With r²SCAN, we obtain for Hg3PbSe4 (P-43m) a hole effective mass (harmonic mean over directions) of 1.457 m₀, a highest zone-center phonon frequency of the computed cell of 157.7 1/cm and an alloy formation enthalpy from the F-43m parent compounds HgSe and PbSe of 29.12 meV/atom.
With r²SCAN, we obtain for RbY2InS4 (No. 187) a hole effective mass (harmonic mean over directions) of 1.037 m₀.
With TM, we obtain for Ga2B4N3P3 (No. 21) a hole effective mass (harmonic mean over directions) of 0.514 m₀.
Calculations on ordered Cs0.25K0.25Rb0.5MgBi (No. 107) with r2SCAN+D3(BJ)-ATM+SOC yield a hole effective mass (harmonic mean over directions) of 0.333 m₀.
Calculations on Ag2AuTlTiTe4 (No. 111) with HSE12 (remark: doubtful) yield a hole effective mass (harmonic mean over directions) of 0.444 m₀.
With PBEsol, we obtain for Mg2Zn5S5Te2 (R3m) (remark: doubtful: the gap is so narrow that the bands may be inverted) a hole effective mass (harmonic mean over directions) of 0.269 m₀.
With PBEsol, we obtain for MgHfSiO5 (Cc) (remark: doubtful) a hole effective mass (harmonic mean over directions) of 4.087 m₀.
With PBEsol, we obtain for Ga2AlNP2 (Imm2) a hole effective mass (harmonic mean over directions) of 0.212 m₀, a G_Hill of 59.79 GPa, an E_Hill of 151.4 GPa, a Poisson's ratio (Voigt–Reuss–Hill average) of 0.266 and an empirically estimated Vickers hardness of 9.028 GPa.
With rMGGAC, we obtain for SbSeO (No. 139) (remark: doubtful: the gap is so narrow that the bands may be inverted) a hole effective mass (harmonic mean over directions) of 0.541 m₀.
Calculations on MgZn3Se4 (Pm) with r2SCAN+D3(BJ)-ATM yield a hole effective mass (harmonic mean over directions) of 0.403 m₀.
With PBEsol, we obtain for CsBaBr3 (No. 62) a hole effective mass (harmonic mean over directions) of 1.495 m₀, a G_Hill of 6.22 GPa, an E_Hill of 16.35 GPa, a Poisson's ratio (Voigt–Reuss–Hill average) of 0.314 and a v_L (polycrystal) of 2.326 km s⁻¹.
With rMS-RPBEl, we obtain for CdPb4Te5 (I4/mmm) (remark: doubtful: the gap is so narrow that the bands may be inverted) a hole effective mass (harmonic mean over directions) of 0.152 m₀.